formula & symmetry & case & functional & remark & result \\
\hline
ordered MgSe0.75S0.25 & Pmn21, No. 31 & (010) face, Mg2Se2-terminated, with Mg2SeS beneath & r2SCAN+rVV10 & - & occupied surface-state energy relative to the VBM 0.36 eV; average surface stress (f_xx + f_yy)/2 (positive in tension) 0.1 N/m \\
silicon & - & C_i–Sn_Si & DFT-r2SCAN & - & (+/0) level relative to the valence band maximum 0.14 eV; (0/−) level relative to the valence band maximum 0.76 eV \\
Na4AuTl intermetallic & Fmmm, No. 69 & (011) face, Na-terminated, with Na and Na beneath & DFT-r2SCAN & - & vertical relaxation of surface sodium (negative towards the centre of the slab) 0.06 Å \\
La4Pd10In21 intermetallic & C2/m, No. 12 & (001) face, In-terminated, with In and Pd beneath & DFT-r2SCAN & - & electron work function 3.5 eV \\
ordered Ba0.5Ca0.5AgSb & P-3m1, No. 164 & (10-10) face, terminated by a half layer of BaCa, with AgSb beneath & r2SCAN+rVV10 & - & vertical relaxation of surface barium (negative towards the centre of the slab) -0.36 Å; vertical relaxation of surface calcium (negative towards the centre of the slab) -0.44 Å \\
Mg2(SeO3)F2 & Pnma & O vacancy, site 4c at 0.16 0.25 0.1 & r2SCAN with HSE06 band edges & further charges may be stable & ZPL energy for electron capture by the +1 charge state 4.20 eV; relaxation energy for electron capture in charge state +1 1.36 eV; average phonon energy for electron capture in charge state +1 63 meV; lower bound on the electron–phonon coupling strength (Huang–Rhys S) for electron capture at defect charge +1 21.7; classical barrier for nonradiative electron capture in the +1 charge state 1.48 eV; peak emission energy E_em for electron capture at charge +1 (if radiative) 2.84 eV \\
As2Te2Se & R-3m & Te vacancy & DD-RSH-CAM & further charges may be stable & (2+/0) level relative to the valence band maximum 0.58 eV; (2+/0) level's depth below the conduction band minimum 0.07 eV \\
magnesium hafnium oxide Mg2HfO4 & C2/m, No. 12 & V_O defect, Wyckoff 4i, at 0.16 0 0.32 in direct coordinates & r2SCAN with HSE06 band edges & further charges may be stable & photoluminescence linewidth at 300 K for recombination of a valence-band hole with the defect in charge state +1 0.72 eV \\